Calculated properties

At the optB86b-vdW on r2SCAN geometries level, Ru solute in Ni₂Si (space group Pnma) (element-rich limits at μ_i = μ_i(pure element) or where a vacancy formation energy reaches zero, other compounds neglected) (remark: the same calculation in r2SCAN missed its lab check) shows an equilibrium activation energy of diffusion by Ni vacancies, from its most stable site (Ni-rich) of 2.50 eV and an equilibrium activation energy of diffusion by Ni vacancies, from its most stable site (Si-rich) of 1.69 eV.